1. interstitial H near the interface of GeO2 on Ge(111), 6.2 Å into the Ge from interface 1, bonded to 2 Ge at charge +1, bonded to 1 Ge at charge -1: r²SCAN (remark: one site in one model; shallow levels aren't counted) stable charge with the Fermi level at the VBM of Ge 1 e, stable charge with the Fermi level at the CBM of Ge -1 e